Simulation summary

| Crystal | Space group | Method | Result |
|---|---|---|---|
| Ag6(TeO6)(O2) | R-3 | r2SCAN meta-GGA | mean Ag Bader volume 17.8 Å^3; mean Te Bader volume 8.8 Å^3; mean O Bader volume 11.6 Å^3 |
| Rb4CuCo2O7 | P-1 | r2SCAN+U | mean Rb Bader volume 26.4 Å^3; mean Cu Bader volume 14.6 Å^3; mean Co Bader volume 9.2 Å^3; mean O Bader volume 17.7 Å^3 |
| Hf4CoCuAs2 (hafnium cobalt copper arsenide) | Pm | r2SCAN meta-GGA | mean Hf Bader volume 14.8 Å^3; mean Co Bader volume 17.9 Å^3; mean Cu Bader volume 17.8 Å^3; mean As Bader volume 21.6 Å^3 |
| Y3CoAl3Ge2 (yttrium cobalt aluminum germanide) | P-62m | r2SCAN meta-GGA | mean Y Bader volume 15.6 Å^3; mean Co Bader volume 24.8 Å^3; mean Al Bader volume 13.7 Å^3; mean Ge Bader volume 29.8 Å^3 |
| Mn4Au2CN | P-3m1 | r2SCAN meta-GGA | mean Mn Bader volume 9.9 Å^3; mean Au Bader volume 20.7 Å^3; mean C Bader volume 10.7 Å^3; mean N Bader volume 10.7 Å^3 |
| Cu2Au2Ge (copper gold germanide) | C2/m | r2SCAN meta-GGA | mean Cu Bader volume 11.9 Å^3; mean Au Bader volume 18.8 Å^3; mean Ge Bader volume 14.2 Å^3 |
| Rb3Y2HfS6 | C2/m | r2SCAN+rVV10 | mean Rb Bader volume 26.2 Å^3; mean Y Bader volume 14.8 Å^3; mean Hf Bader volume 13.1 Å^3; mean S Bader volume 30.7 Å^3 |
| Zr3NiGa3 | C2/m | r2SCAN meta-GGA | mean Zr Bader volume 15.8 Å^3; mean Ni Bader volume 16.3 Å^3; mean Ga Bader volume 20.2 Å^3 |
| LaAlO3 | P-1 | r2SCAN meta-GGA | mean La Bader volume 18.7 Å^3; mean Al Bader volume 3.5 Å^3; mean O Bader volume 15.8 Å^3 |
| Be2MnF6 | C2/c | r2SCAN+U | mean Be Bader volume 1.3 Å^3; mean Mn Bader volume 10.4 Å^3; mean F Bader volume 15.1 Å^3 |
| intermetallic Co7Ni2 | P-31m | r2SCAN meta-GGA | mean Co Bader volume 10.6 Å^3; mean Ni Bader volume 10.9 Å^3 |
| intermetallic NiPt8Cu2 | C2/m | r2SCAN meta-GGA | mean Ni Bader volume 9.9 Å^3; mean Pt Bader volume 15.9 Å^3; mean Cu Bader volume 10.2 Å^3 |
| Sr2P3 | Pnna | r2SCAN meta-GGA | mean Sr Bader volume 19.1 Å^3; mean P Bader volume 28.3 Å^3 |
| Ag2MnSnSe4 | Pmn21 | r2SCAN+rVV10 | mean Ag Bader volume 23.6 Å^3; mean Mn Bader volume 15.5 Å^3; mean Sn Bader volume 21.3 Å^3; mean Se Bader volume 32.1 Å^3 |
| BaSrGe3 (barium strontium germanide) | Cmmm | r2SCAN meta-GGA | mean Ba Bader volume 28.5 Å^3; mean Sr Bader volume 22.8 Å^3; mean Ge Bader volume 34.6 Å^3 |
| NdMg12 | I4/mmm | r2SCAN meta-GGA | mean Nd Bader volume 28.6 Å^3; mean Mg Bader volume 16.5 Å^3 |
| SrZn2N2 | P-3m1 | r2SCAN meta-GGA | mean Sr Bader volume 16.0 Å^3; mean Zn Bader volume 11.2 Å^3; mean N Bader volume 14.3 Å^3 |
| Ba3Pd8Pt | R-3m | r2SCAN meta-GGA | mean Ba Bader volume 23.0 Å^3; mean Pd Bader volume 19.1 Å^3; mean Pt Bader volume 22.2 Å^3 |
| CaY3Ir8 | R3m | r2SCAN meta-GGA | mean Ca Bader volume 11.9 Å^3; mean Y Bader volume 14.0 Å^3; mean Ir Bader volume 20.0 Å^3 |
| RbHgClF2 | P4/mmm | r2SCAN meta-GGA | mean Rb Bader volume 27.9 Å^3; mean Hg Bader volume 18.3 Å^3; mean Cl Bader volume 28.0 Å^3; mean F Bader volume 17.9 Å^3 |
| Pd15Zn4Sb (palladium zinc antimonide) | P4/mmm | r2SCAN meta-GGA | mean Pd Bader volume 15.7 Å^3; mean Zn Bader volume 11.3 Å^3; mean Sb Bader volume 16.6 Å^3 |
| Ba6Au2HI3 | C2/m | r2SCAN+rVV10 | mean Ba Bader volume 32.5 Å^3; mean Au Bader volume 47.2 Å^3; mean H Bader volume 19.3 Å^3; mean I Bader volume 52.2 Å^3 |
| FeCoAs6 (iron cobalt arsenide) | C2/m | r2SCAN meta-GGA | mean Fe Bader volume 11.2 Å^3; mean Co Bader volume 11.5 Å^3; mean As Bader volume 19.6 Å^3 |
| Mg2Pd4SnSb | R-3m | r2SCAN meta-GGA | mean Mg Bader volume 5.6 Å^3; mean Pd Bader volume 20.9 Å^3; mean Sn Bader volume 19.0 Å^3; mean Sb Bader volume 21.3 Å^3 |
| C2H12Br4HgN6 | C2/c | r2SCAN+rVV10 | mean Hg Bader volume 26.7 Å^3; mean C Bader volume 4.3 Å^3; mean N Bader volume 16.2 Å^3; mean H Bader volume 3.3 Å^3; mean Br Bader volume 39.7 Å^3 |
| intermetallic Zr2TaRu3 | Cmmm | r2SCAN meta-GGA | mean Zr Bader volume 12.8 Å^3; mean Ta Bader volume 14.2 Å^3; mean Ru Bader volume 20.1 Å^3 |
| La4Ni3Sb8 | I-42m | r2SCAN+rVV10 | mean La Bader volume 22.7 Å^3; mean Ni Bader volume 14.8 Å^3; mean Sb Bader volume 31.3 Å^3 |
| intermetallic LaMg8 | I4/mmm | r2SCAN meta-GGA | mean La Bader volume 32.1 Å^3; mean Mg Bader volume 23.9 Å^3 |
| LuNi5Sn | Pnma | r2SCAN meta-GGA | mean Lu Bader volume 13.6 Å^3; mean Ni Bader volume 12.8 Å^3; mean Sn Bader volume 18.1 Å^3 |
| intermetallic Zn5Ga4 | I4/mmm | r2SCAN meta-GGA | mean Zn Bader volume 15.7 Å^3; mean Ga Bader volume 17.3 Å^3 |
| CaZr2F10 (calcium zirconium fluoride) | C2/c | r2SCAN meta-GGA | mean Ca Bader volume 12.2 Å^3; mean Zr Bader volume 9.7 Å^3; mean F Bader volume 15.5 Å^3 |
| intermetallic RhIrGaAl | P4mm | r2SCAN meta-GGA | mean Rh Bader volume 18.4 Å^3; mean Ir Bader volume 20.7 Å^3; mean Ga Bader volume 10.2 Å^3; mean Al Bader volume 4.5 Å^3 |